Computed values

Q: What does ωB97M-V//ωB97X-D3(BJ) give for gaseous Ag(MeCp) (name: (methylcyclopentadienyl)silver)?
A: The Ag 5s share of the extra electron's orbital in the relaxed anion is 80 %, the C 2p share of the extra electron's orbital in the relaxed anion is 10 %, the share of the extra electron's orbital in the relaxed anion that lies outside the free atoms' occupied shells is 8 % and the root-mean-square radius of the extra electron's orbital in the relaxed anion is 2.4 Å.